[r²SCAN ΔSCF on r²SCAN+rVV10 geometries] fluorinated monoclinic HfO₂(001) surface with 7.6 bridging F atoms per nm², C atom (bonded to 4 F) of intact adsorbed CF4, adsorption density 0.95 nm⁻² (remark: its lab check passed, but had no case like this; one of several forms of this termination; the surface is metastable, as it has a lower form): E_B(C 1s) (adsorbate-free surface E_vac = 0, calibrated to one experimental line) = 301.40 eV
[r²SCAN] orthorhombic IrSi (iridium monosilicide) in Pnma, orthorhombic, vanadium diffusing by the vacancy mechanism, substitutional on the Ir site, paired with an Ir vacancy, b < a < c setting: Bader atomic charge of vanadium in the transition-state configuration = 1.09 e, transition-state vanadium magnetic moment = 1.20 Bohr magnetons, defect relaxation volume in the saddle-point configuration = 1.3 Å^3, shortest V-Si interatomic distance at the saddle point = 2.46 Å, shortest V-Ir interatomic distance at the saddle point = 2.79 Å
[PW6B95-D3(BJ)//ωB97X-D3(BJ)] homogeneous gas-phase protolytic reaction between ReCl₅ and HI producing ReCl₄I and HCl (remark: the same calculation in ωB97M-V missed its lab check on transition metals' reaction enthalpies; strong spin-orbit coupling is left out): enthalpy change of the reaction at 298 K = -19.3 kJ mol⁻¹
[ωB97M-V/SMD//B3LYP-D4] first transition state in the aqueous cleavage of the Si-Ge bond of SiH2(OH)-GeH3 (a cluster model of SiGe) by F⁻ with NH4⁺, 3 further explicit waters, etchant at 1 mol/L, its parts already together, associative path; at this point: Si-F forms: bond order (Wiberg) of the Si–Ge linkage to the departing fragment = 0.94, partial charge on the central Si from IAO population analysis = 0.93 e, IAO partial charge of the leaving germanium atom = 0.15 e, WBI(Si–F, forming) = 0.20
[r²SCAN] cubic AlSc in Pm3̄m, cubic, unsupported 1.86-nm-thick nanosheet with (100) faces, made, 11 atomic planes, both outermost planes Al, [011] transport at 300 K (remark: not checked against measurements): conductance per unit width in the ballistic limit = 10.1 G₀/nm, Sharvin conductance per unit cross section G_Sh/A = 0.422 ×10¹⁵ S/m², ballistic conductance per unit area relative to bulk = 1.09, bulk-normalized conductivity (CRTA, same τ as bulk) = 1.02
[DD-r²SCAN] β-gallia, point defect Ti_Ga, at the Ga site with 6 O neighbors (average distance 2.00 Å), spin moment 0 μB in the +1 charge state and 1 μB in the 0 charge state (remark: the host also self-traps holes; such values missed their lab check): emission bandwidth at 0 K for hole capture by a center of charge 0 = 0.60 eV
[harmonic transition-state theory on RPBE//rev-vdW-DF2] reaction Rh(cyclo[CH2CHCHCHCHCH])(EtCp)* → Rh(EtCp)* + cyclo[CH2CHCHCHCHCH]* on Rh(100) (remark: an adsorbate's ring lies on the surface, and has nearly left its metal; the barrier may be far too high, as the path may not begin at the reactant's lowest pose): 200 °C forward rate constant, log10(k/s⁻¹) = 4.3, 300 °C forward rate constant, log10(k/s⁻¹) = 5.8, 400 °C forward rate constant, log10(k/s⁻¹) = 6.9
[DD-PBE0 on HSE06 geometries] wurtzite ZnO in P63mc, S on O's site next to a vacancy of O, charge +1, spin 1/2, about Cs symmetry, nucleus: S with 4 Zn at 2.24 to 2.30 Å, part of the defect, 2.24 Å from the atom with the most spin (remark: this charge is never the stable one; the isotropic part lacks core polarization): isotropic component of the sulfur-33 hyperfine interaction = 19.0 MHz, dipolar part T of the ³³S hyperfine tensor (A∥ = A_iso + 2T) = 5.00 MHz
[PBEsol ΔSCF on r²SCAN+rVV10 geometries] amorphous Al₂O₃ with 7.2 OH groups/nm², surface O atom (bonded to Al, and to W of the adsorbate; 0.5 Å below the adsorbate-free surface's top heavy atom) beside the adsorbed product of the step O-H* + WF6 → O-WF5* + HF, adsorption density 0.90 nm⁻² (remark: its lab check passed, but had no case like this; one small patch, and a learned potential made the glass; the surface is metastable, as it has a lower form; the product may have lower forms): E_B(O 1s) (adsorbate-free surface E_vac = 0, calibrated to one experimental line) = 537.06 eV, O 1s CLS relative to the substrate component = 1.02 eV
[r²SCAN+rVV10] a free-standing (011) film of 8 cation layers cut from polar orthorhombic (Pca21) Hf0.5Zr0.5O2, polar axis c, Hf and Zr in alternate planes, 1×2 cell, with 3 × (F⁻ added on the positive face and O replaced by F on the negative face) per 75 Å² cell (remark: not checked against measurements; the bare film is only metastable; it may have no barrier to the lower form; only metastable): ionization potential change ΔI compared with the bare slab (bulk valence band top to vacuum level, both faces averaged) = 0.90 eV
[r²SCAN+rVV10//rev-vdW-DF2] reaction CuI* + Al* → AlI* + Cu* on Al/Cu-terminated θ-CuAl2(101) (remark: this method puts whole depositions too far uphill): reaction energy at infinite separation of the adsorbed species = 0.23 eV
[ωB97M-V//ωB97X-D3(BJ)] the gas-phase reaction Si(OCH3)3(CH2CH2CH3) + Si(OH)(OSiH3)3 → Si(OH)(OCH3)2(CH2CH2CH3) + Si(OCH3)(OSiH3)3, second reactant: a molecular model of a lone silanol; surface modeled: silica: Eckart tunnelling correction κ for the highest-energy TS at 100 °C = 1, Eckart tunnelling correction κ for the highest-energy TS at 200 °C = 1, Eckart tunnelling correction κ for the highest-energy TS at 300 °C = 1, Eckart tunnelling correction κ for the highest-energy TS at 400 °C = 1